Simulation summary

A Ge-on-Sb substitution (Ge_{Sb}) (next to 4 In) in In3AlAs2Sb2 (Pmm2, #25) (1 in 8) was studied in r2SCAN+D3(BJ), where its calculated largest gap near EF equals 0.221 eV and its calculated energy gap between occupied and unoccupied states equals 0.000 eV.
Within HSE06, NaCu3ZrSe2S2 (Cmm2, #35) (remark: doubtful: the cell is unstable against strain in DFT) is found to have a Voigt–Reuss–Hill shear modulus of 14.43 GPa, a VRH Young's modulus of 38.64 GPa, a VRH Poisson's ratio of 0.338, a polycrystalline longitudinal sound velocity of 3.716 km/s, a transverse elastic wave velocity in the polycrystal of 1.837 km/s and a θD from elastic constants of 216.7 K.
The (11-20) surface plane of strontium hexafluorotitanate (SrTiF6) (R-3m, #166) (14.3 Å film) was studied in r²SCAN, where its electron affinity χ equals 4.76 eV.
Within SCAN+rVV10, the (311) surface plane of CrRh3 (Pm-3m, #221) (6.8 Å film) is found to have an average DOS within approximately ±0.2 eV of the Fermi level of 1.167 states/eV per atom, a spin polarization near EF of 27.07 % and a largest local magnetic moment (spin contribution) of 3.351 μ_B.
Within r²SCAN, a neutral Al vacancy defect (Vac_{Al}) in ScGa2AlN4 (Cmmm, #65) (32-atom cell) is found to have a calculated largest gap near EF of 0.722 eV and a calculated energy gap between occupied and unoccupied states of 0.000 eV.
Within r²SCAN, the (101) surface of Tl2SeBr6 (I4/m) (11.8 Å film) is found to have a calculated bandgap of 2.06 eV.
Within HSE12, a (111) slab of tantalum dihydride (TaH2) (about 10 Å thick, with O for the outermost H) (remark: doubtful: the average over energy may be far from the value at the Fermi level itself, and can even change the other way) is found to have an average DOS within approximately ±0.2 eV of the Fermi level of 0.366 states/eV per atom.
A neutral Ti vacancy defect (Vac_{Ti}) in Ti2Rh6B (Fm-3m, #225) (36-atom cell) was studied in PBEsol, where its average DOS within approximately ±0.4 eV of the Fermi level equals 0.623 states/eV per atom.